Mn3Te in P-1, triclinic, double counting: fixed, bands: r2scan, kelvin: 600 by r2SCAN+DMFT at 600 K with a fixed double counting, paramagnetic, with an assumed rate for phonons -> ρ_DMFT(600 K) 282 μΩ cm, paramagnetic DMFT Seebeck coefficient at 600 K -6 μV/K
BeMn2Dy2B7 in Pmc21, orthorhombic, double counting: fixed, bands: r2scan, kelvin: 600 by r2SCAN+DMFT at 600 K with a fixed double counting, paramagnetic, with an assumed rate for phonons -> ρ_DMFT(600 K) 314 μΩ cm
Ga2Mn6VNa3As8 in P-3m1, trigonal, double counting: fixed, bands: r2scan, kelvin: 600 by r2SCAN+DMFT at 600 K with a fixed double counting, paramagnetic, with an assumed rate for phonons -> ρ_DMFT(600 K) 795 μΩ cm, paramagnetic DMFT Seebeck coefficient at 600 K 18 μV/K
ReMnPbBaO6 in Imm2, orthorhombic, double counting: following, bands: r2scan, kelvin: 600 by r2SCAN+DMFT at 600 K, paramagnetic, with an assumed rate for phonons (remark: with mostly assumed scattering) -> ρ_DMFT(600 K) 449 μΩ cm, thermopower at 600 K from DMFT -16 μV/K
MnMgGe in Pnma, orthorhombic, double counting: fixed, bands: r2scan, kelvin: 600 by r2SCAN+DMFT at 600 K with a fixed double counting, paramagnetic, with an assumed rate for phonons -> ρ_DMFT(600 K) 294 μΩ cm, paramagnetic DMFT Seebeck coefficient at 600 K -9 μV/K
Pd3V in P63/mmc, hexagonal, double counting: fixed, bands: r2scan, kelvin: 600 by r2SCAN+DMFT at 600 K with a fixed double counting, paramagnetic, with an assumed rate for phonons -> ρ_DMFT(600 K) 101 μΩ cm
Fe2Mn5H13 in R3m, rhombohedral, double counting: fixed, bands: r2scan, kelvin: 600 by r2SCAN+DMFT at 600 K with a fixed double counting, paramagnetic, with an assumed rate for phonons -> ρ_DMFT(600 K) 815 μΩ cm, paramagnetic DMFT Seebeck coefficient at 600 K -107 μV/K